Calculated properties

Task: estimate the HSE06 hybrid DFT result for Ca on Mg's site in Mg3CdTe4 [P-43m] (an ordered alloy).
Answer: nearest-neighbour Ca–Te distance, charge state 0 3.01 Å and Ca dopant offset from the lattice site at q = 0 0.02 Å